formula  space group  case  theory  remark  result
4H-carborundum  P6₃mc  gold at an interstitial site, 4H polytype, charge +2, spin 1/2, about Cs symmetry, nucleus: C with 3 Si at 1.83 to 1.84 Å and 1 Au at 2.10 Å, with the most spin  DD-PBE0 on HSE06 geometries  -  carbon-13 contact hyperfine coupling 24.3 MHz; ¹³C anisotropic hyperfine parameter b (A∥ = a + 2b) 31.7 MHz; ∫(ρ↑ − ρ↓) dV over the atom's Voronoi cell 0.331 electrons
C  Fd-3m  vanadium (V, which isn't a vacancy) on C's site, charge -1, spin 1, about Td symmetry, nucleus: C with 3 C at 1.49 Å and 1 V at 1.82 Å, 1.82 Å from the atom with the most spin, mean of 4 alike  r2SCAN on HSE06 geometries  in a test radical the isotropic part was over 25% off the all-electron value  carbon-13 contact hyperfine coupling -12.6 MHz; ¹³C anisotropic hyperfine parameter b (A∥ = a + 2b) 0.70 MHz